PET-OMAD-S (machine-learned potential) predicts that AlCaN3Si (space group P2_1) has a cell volume per atom of 12 Å^3/atom.
PET-MAD-S 1.6 (machine-learned potential) predicts that LuSi2Y (space group Pm) has a cell volume per atom of 21 Å^3/atom.
DFT-r2SCAN gives Sc2TeS (space group R3m) a cell volume per atom of 21 Å^3/atom.
DFT-PBEsol predicts that Hg4S3Te (space group Pm) has a cell volume per atom of 27 Å^3/atom.
DFT-HSE06 predicts that Cl4O2Pd3Pt (space group C2/m) has a cell volume per atom of 20 Å^3/atom.
r²SCAN+D3(BJ)-ATM+SOC gives V2Ru (space group P-3m1) a cell volume per atom of 13 Å^3/atom.
DFT-r2SCAN gives As2BeCs4 (space group R-3m) a cell volume per atom of 43 Å^3/atom.
DFT (LDA) predicts that BrSbSr2 (space group I4_1/amd) has a cell volume per atom of 33 Å^3/atom.
DFT-PBEsol predicts that TaRu2In (space group Fm-3m) has a cell volume per atom of 16 Å^3/atom.
DFT-r2SCAN gives Al2As4In3P (space group Imm2) a cell volume per atom of 26 Å^3/atom.
PET-OMAD-S+D3(BJ) (machine-learned potential) predicts that Ga8Te3Se5 (space group Cm) has a cell volume per atom of 25 Å^3/atom.
DFT-HSE06 gives Al2GaPSb2 (space group Cm) a cell volume per atom of 26 Å^3/atom.
SG4 predicts that LaAgGa2Al (space group I-4m2) has a cell volume per atom of 20 Å^3/atom.
DFT-PBEsol predicts that As3In4S4SbSn4 (space group R3m) has a cell volume per atom of 27 Å^3/atom.
DFT-PBEsol gives Ru4ScSn6 (space group I-42m) a cell volume per atom of 20 Å^3/atom.
DFT-PBEsol predicts that Pt4PdAu (space group P4/mmm) has a cell volume per atom of 15 Å^3/atom.
DFT-HSE06 gives Mg6SSe5Te2Zn2 (space group Fmm2) a cell volume per atom of 27 Å^3/atom.
DFT-PBEsol gives In2Te8Zn5 (space group I-4m2) a cell volume per atom of 30 Å^3/atom.
DFT-r2SCAN gives HfNi4 (space group I4/m) a cell volume per atom of 12 Å^3/atom.
DFT-r2SCAN predicts that Al4NbTi (space group Pm) has a cell volume per atom of 16 Å^3/atom.
PET-OMat-S (machine-learned potential) predicts that NiZn3Zr (space group P2_1/m) has a cell volume per atom of 15 Å^3/atom.
SG4 predicts that AsK4P3Rb8 (space group Imm2) has a cell volume per atom of 38 Å^3/atom.
DFT-PBEsol predicts that ScGe (space group I41/amd) has a cell volume per atom of 19 Å^3/atom.
DFT-r2SCAN predicts that Co3Si (space group Pmmn) has a cell volume per atom of 11 Å^3/atom.